First-principles data

Ba3NiO4 [R-3c], Ga substitutional on Ni, sublattice concentration 1/4
functional: HSE06
calculated energy of the lowest unoccupied state relative to the highest occupied state: 1.200 eV
total magnetic moment per cell: 5 Bohr magnetons
max. atomic spin moment ms: 1.529 Bohr magnetons

PdAg3 [Pmmn], (100) surface plane, d_slab = 7.0 Å
functional: HSE06
remark: doubtful
WF: 4.38 eV

trirutile Ta2VO6, Co substitutional on Ta, sublattice concentration 1/8
functional: r2SCAN-L
remark: not the ground state; doubtful: it includes the strain energy of another functional's geometry
energy of substitution: 3.61 eV

MoSSe, Sb substitutional on Se in a sheet, sublattice concentration 1/12
functional: r2SCAN
remark: doubtful
electron affinity χ: 5.39 eV

Ba4Sn3TeS12 [Pm]
functional: HSEsol
remark: doubtful: it includes the strain energy of another functional's geometry
energy relative to the composition-weighted average of BaTeS3 and BaSnS3 in their Pnma forms: 23.66 meV atom⁻¹

ordered Ge0.5Si0.5O2 [P2221], neutral O vacancy (next to 1 Ge and 1 Si), periodic cell with 24 atoms
functional: SCAN
calculated largest Eg near the Fermi energy: 4.995 eV
calculated energy of the lowest unoccupied state relative to the highest occupied state: 4.995 eV

Hf3NiGe2 [Pnma], (001) surface plane, d_slab = 10.2 Å
functional: PBEsol
γ_surf: 1.99 J/m2

Hg3Zn2SeTe4 [Imm2]
functional: r2SCAN
unit-cell edge length a: 4.441 Å
unit-cell parameter b: 4.459 Å
cell length c: 31.62 Å

MgAu4Zn2Al [R-3m], Ge substitutional on Al, sublattice concentration 1/4
functional: r2SCAN
energy of substitution: 1.53 eV

Cr2AlC MAX phase [P63/mmc], Re substituting for Al, 1 in 8
functional: HSEsol
electronic density of states near the Fermi level (within about 0.4 eV): 0.306 states/eV per atom
degree of spin polarisation around EF: 5.25 %
total magnetic moment per cell: 25.4 Bohr magnetons
max. atomic spin moment ms: 2.361 Bohr magnetons

Ga6P5Sb [Cm], (010) surface, 5.9 Å film
functional: mBEEF
electron affinity χ: 4.93 eV

MoCr8 [I4/mmm], (101) surface plane, d_slab = 10.8 Å
functional: HSE06
WF: 3.99 eV

TiCl3 [C2/c], sheet, 1 layer
functional: r2SCAN+D3(BJ)
max. atomic spin moment ms: 0.878 Bohr magnetons

Zr4PN2 [Cmcm], C substituting for N, 1 in 8
functional: HSE06
remark: doubtful: the cell isn't fully relaxed
energy of substitution: 1.30 eV

Au2Ag2Sn [C2/c]
functional: HSE06
E_f: -0.07 eV per atom

CoPt3 [I4/mmm], (100) surface plane, d_slab = 3.8 Å
functional: r2SCAN+rVV10
net magnetization: 0.82 μB per atom

CoPTe [P213], (001) surface plane, d_slab = 5.8 Å
functional: PBEsol
electron affinity χ: 4.59 eV

ordered InP0.5Sb0.5 [P3m1], neutral Sb vacancy (site 1 of 3), 36 atoms per supercell, pure elements as reference
functional: vdW-DF3-opt2
remark: doubtful: it includes the strain energy of another functional's geometry
formation energy: 1.19 eV

MgRh2, (10-10) film, with a thickness of about 13 Å
functional: r2SCAN
WF: 4.05 eV

D019 Co3Pt, neutral B in an interstitial position, 24 atoms per supercell, pure elements as reference
functional: HSE06
remark: doubtful: it includes the strain energy of another functional's geometry
formation energy: 0.02 eV

Ti3MoIr2 [Cmmm]
functional: PET-MAD-S 1.6 (machine-learned potential)
E_f: -0.82 eV per atom

ordered Mg0.5Zn0.5S0.5Se0.5 [P63mc], (10-10) surface plane, d_slab = 3.5 Å
functional: HLE16
calculated energy gap: 3.82 eV

YInSe3 [P21/m], (010) surface, 4.1 Å film
functional: HSE06
calculated direct gap Eg,dir: 2.611 eV

AlIn2N2P [Imm2]
functional: PBEsol
calculated energy gap: 0.00 eV